Simulation summary

When the etch step F2(g) → F (on a further H) + F (on a further N), with the surface's N-H parted, which frees HF (the first reaction of F2 near the Si-N back bond of (*N)3SiF) on amorphous Si3N4 with F and NH surface densities of 4.3 and 4.3 nm⁻², respectively (near the site: one N that starts bonded to Si at 1.74, Si at 1.77 and Si at 1.79 Å, 1.16 nm² cell) is calculated with rev-vdW-DF2//r²SCAN+rVV10 (remark: not checked against measurements; its edge-sharing tetrahedra may be unusually reactive; one patch of a glass that a learned potential made; one site of one small amorphous model; the surface is metastable, as it has a lower form), the E_rxn (product minus isolated reactants) is -1.97 eV.
We ran DD-r²SCAN on a defect pair of a substitutional W impurity at the Hf site and a Hf vacancy in m-hafnia (net spin moment: 0 μB for charge 0, 1 μB for charge -1) (remark: one charge is never the lowest (negative U); such values missed their lab check) and found that its E_rel (q = -1, from the q = 0 geometry) is 3.31 eV.
We ran HSE06 on r²SCAN+rVV10 geometries on rock-salt AlN co-doped with 25 at.% Be and 25 at.% Ti (cation basis) (σ = 0, single SQS configuration, Al24Be12Ti12N48) (remark: not checked against measurements) and found that its valence band top measured from that of the wurtzite phase, using anion alignment is 0.41 eV and its lowest unoccupied level relative to that of the wurtzite phase, aligned at the anions is -0.52 eV.
We ran TASK on r²SCAN geometries on ZnO:Ce (P63mc, [Ce] = 1.2×10²¹ cm⁻³, 2.78% of Zn sites) (periodic array of neutral dopants, undoped r2SCAN lattice, site symmetry m, no SOC) (remark: the same calculation in HSE06 missed its lab check; another form is close in energy, and other methods may prefer it) and found that its conductivity effective mass along c (pristine host, rigid-band model, same electron density) is 0.447 m₀ and its rigid-band optical mass m*_opt perpendicular to c of the undoped crystal at matched electron density is 0.467 m₀.
We ran rev-vdW-DF2 on dissociation of adsorbed SiH2I2 into SiHI2* and H* on Si-terminated NbSi2(10-12) bearing 7.8 CH3O per nm² (1.53 nm² surface supercell) (remark: not checked against measurements; the surface itself rearranges; it may split as it lands; includes a transfer of charge that depends on the cell, and is probably overstated) and found that its surface reaction energy ΔE, each adsorbate in its own cell is 0.41 eV.
We ran dielectric-dependent r²SCAN hybrid on r²SCAN geometries on F on C's site at the Si core of the 90° Shockley partial in SiC (space group F-43m) (Burgers vector 1/6⟨112⟩, line along ⟨110⟩, glide plane (111), core structure: glide set, with the double-period reconstruction, one defect per 12.3 Å of line) (remark: the same calculation in r2SCAN missed its lab check in Si) and found that its binding energy to the dislocation (positive = attractive) for a mid-gap Fermi level, charge state +1 at the core and +2 in the bulk is 2.30 eV.
When an N dangling bond (backed by two Ga and one Al) with Se in place of the N near the interface of Al2O3 on Al0.25Ga0.75N(0001) (distance from interface 2 1.3 Å, within Al0.25Ga0.75N, (000-1) N-face in contact with Al2O3) is calculated with TASK (remark: one site in one model; one charge is only metastable; the same calculation in HSE06 missed its lab check), the defect transition level (+1/0) above E_V of Al0.25Ga0.75N is -0.37 eV.
We ran PBEsol ΔSCF on r²SCAN+rVV10 geometries on a Ti atom (bonded to 4 O, and to Rh of the surface) of intact adsorbed Ti(OMe)4 on bare Rh(111) surface (adsorption density 1.01 nm⁻²) (remark: not checked against measurements; less sure for a transition metal in a compound) and found that its core-level Ti 2p3/2 binding-energy shift (relative to Ti bonded to 4 O in gaseous Ti(OMe)4, after adding the adsorbate-free surface's work function) is -1.77 eV.
We ran DFT (r2SCAN) on an O atom (bonded to 3 In and 1 Zn; 2.67 Å from the defect) at an O vacancy holding two H (charge +2; as one H on metal and a hydroxyl; the missing O was bonded to 3 In and 1 Zn; nearest metals In at 2.1 Å, In at 2.1 Å, Zn at 2.5 Å, In at 2.6 Å and Zn at 3.2 Å) in a-In–Ga–Zn–O with cation ratio In:Ga:Zn = 2:1:3 (remark: such values missed their lab check; a learned potential made the glass; the sign means little, as η is near 1) and found that its electric quadrupole coupling constant C_Q of the O-17 nucleus is -2.75 MHz and its electric-field-gradient (EFG) asymmetry η is 0.99.
We ran DFT (r2SCAN) on the Si dangling bond backed by Si_2O, with added SH, in the interface region of Al2O3 on a Si(001) substrate (0.6 Å inside the Si from interface 2, where its bottom (001) surface meets Al2O3) (remark: one site in one model; the site was built around H, so may be tight; a lower structure may be missing; the passivant also bonds to other atoms; not checked against measurements) and found that its passivation reaction energy (negative if exothermic) exchanging atoms with orthorhombic S8 and H2 molecules (Fermi level at mid-gap of Si) is -2.00 eV and its ΔE_rxn for passivation (H2S in, 1/2 H2 out, E_F at Si midgap, neg. = exothermic) is -1.72 eV.
We ran RPBE + harmonic transition-state theory on rescaled r²SCAN geometries and vibrations on O diffusing interstitially in cobalt disilicide (CoSi2) (space group #225) (in 1 bar H2O + 1 bar H2, dilute limit assumed, compound phases excluded) (remark: not checked against measurements; one saddle of the network is mostly a move of host atoms, with an assumed prefactor; one hop wasn't confirmed by a DFT saddle, so a barrier may be higher) and found that its base-10 logarithm of the permeability in atoms per meter per second at 100 °C is -14.0, its base-10 logarithm of the permeability in atoms per meter per second at 400 °C is 1.6 and its base-10 logarithm of the permeability in atoms per meter per second at 800 °C is 9.0.
We ran r²SCAN+rVV10 on NiCp2 adsorbed on TiN(111), with a full layer of NH in the places of the next N (coverage 1.08 × 10¹⁴ cm⁻², molecular state) (remark: not checked against measurements; an idealized termination) and found that its adsorption energy E_ads (negative = exothermic) is -0.60 eV.
We ran harmonic transition-state theory on rev-vdW-DF2 on the Mo–N(CH3)2 bond scission step Mo((CH3)3CN)2(N(CH3)2)2* → Mo((CH3)3CN)2(N(CH3)2)* + N(CH3)2* on an Mo(321) surface carrying 16.2 B atoms nm⁻² (1.67 nm² surface supercell) (remark: this method missed its lab check on clean surfaces' barriers; may be too fast, as any rise to the separated fragments isn't counted) and found that its reactive sticking coefficient at 300 °C (log10) is 0.0.
When the reaction N2H4* → 2 NH2* on Ru(10-15) precovered with 1.8 (Cp) per nm² (1.69 nm² cell) is calculated with optB88-vdW//rev-vdW-DF2 (remark: the same calculation in rev-vdW-DF2 missed its lab check on clean surfaces' barriers; the clean surface's cell may differ in width), the change in apparent activation energy relative to the clean surface, both measured from the gas phase is 0.26 eV.
We ran rev-vdW-DF2 on H transfer to the surface, BH2OC(CF3)(CHC(CF3)(O))* → BHOC(CF3)(CHC(CF3)(O))* + H*, on Ir(211) (remark: this method missed its lab check; a bond is so stretched that an adsorbate may be little more than its pieces; a lower, chelated state may have been missed; the barrier may be far too high, as the path may not begin at the reactant's lowest pose) and found that its forward barrier E_a,fwd, referenced to the adsorbed reactant is 0.27 eV.
We ran optB88-vdW//rev-vdW-DF2 on the reaction Cu(hfac)(vtms)* + H* → Cu(vtms)* + Hhfac* on Al-terminated θ-CuAl2(001) precovered with 13.7 H per nm² (1.83 nm² cell, Hhfac: hexafluoroacetylacetone (enol), hfac: hexafluoroacetylacetonate, vtms: vinyltrimethylsilane, SiC5H12) (remark: the same calculation in rev-vdW-DF2 missed its lab check on clean surfaces' barriers; the surface itself rearranges; the layer rearranges into a higher form than its reference, and a lower one may exist; it may split as it lands; may include a further rebuilding of the surface) and found that its activation barrier from reactants adsorbed at infinite separation is 2.04 eV.